Calculated properties

Crystal; Symmetry; Functional; Result
Sb2Se3; P21/c, #14; the study of doping limits (r2SCAN+rVV10, against HSE06's band edges); "n-type Fermi-level limit below EC 0.107 eV; p-type Fermi level limit above Ev 0.26 eV"
TlI-type SSn; -; the study of doping limits (r2SCAN+rVV10, against HSE06's band edges); "n-type Fermi-level limit below EC -0.01 eV; p-type Fermi level limit above Ev -0.59 eV"
CdIn2S4; Fd-3m; the study of doping limits (r2SCAN, against HSE06's band edges); "n-type Fermi-level limit below EC -0.44 eV; p-type Fermi level limit above Ev 1.16 eV"
B3LiS6Sr; Cc, #9; the study of doping limits (r2SCAN+rVV10, against HSE06's band edges); "n-type Fermi-level limit below EC 1.01 eV; p-type Fermi level limit above Ev 1.15 eV"
Bi2SnTe4; R-3m, #166; the study of doping limits (r2SCAN+rVV10, against HSE06's band edges); "n-type Fermi-level limit below EC 0.31 eV; p-type Fermi level limit above Ev 0.07 eV"
BeCd4S5; I-4, #82; the study of doping limits (r2SCAN, against HSE06's band edges); "n-type Fermi-level limit below EC -0.47 eV; p-type Fermi level limit above Ev 0.03 eV"
HNa2O5PZn; P21/c, #14; the study of doping limits (r2SCAN, against HSE06's band edges); "n-type Fermi-level limit below EC 1.60 eV; p-type Fermi level limit above Ev 1.79 eV"
SbSe2; C2/m, #12; the study of doping limits (r2SCAN+rVV10, against HSE06's band edges); "n-type Fermi-level limit below EC 0.51 eV; p-type Fermi level limit above Ev -0.38 eV"
As2CdSr2; Cmc21, #36; the study of doping limits (r2SCAN+rVV10, against HSE06's band edges); "n-type Fermi-level limit below EC -0.26 eV; p-type Fermi level limit above Ev -0.09 eV; minimum of the electron and hole doping limits -0.26 eV"
Cd3Cs2Te4; Ibam, #72; the study of doping limits (r2SCAN+rVV10, against HSE06's band edges); "n-type Fermi-level limit below EC 0.52 eV; p-type Fermi level limit above Ev 0.29 eV"
AsInTeZn; R3m, #160; the study of doping limits (r2SCAN+rVV10, against HSE06's band edges); "n-type Fermi-level limit below EC -0.10 eV; p-type Fermi level limit above Ev 0.06 eV"
BaO5Sn2; Pnma, #62; the study of doping limits (r2SCAN, against HSE06's band edges); "n-type Fermi-level limit below EC -0.46 eV; p-type Fermi level limit above Ev 1.09 eV"
orthorhombic NaO3Ta; Pnma, #62; the study of doping limits (r2SCAN, against HSE06's band edges); n-type Fermi-level limit below EC -0.63 eV
In2O5P; P-1, #2; the study of doping limits (r2SCAN, against HSE06's band edges); "n-type Fermi-level limit below EC -0.09 eV; p-type Fermi level limit above Ev 1.09 eV; minimum of the electron and hole doping limits -0.09 eV"
Cu2InGaTe4; I-4; the study of doping limits (r2SCAN, against HSE06's band edges); "n-type Fermi-level limit below EC 0.42 eV; p-type Fermi level limit above Ev -0.30 eV; minimum of the electron and hole doping limits -0.30 eV"
BaLi2SnTe4; I-42m, #121; the study of doping limits (r2SCAN+rVV10, against HSE06's band edges); "n-type Fermi-level limit below EC -0.05 eV; p-type Fermi level limit above Ev 0.04 eV"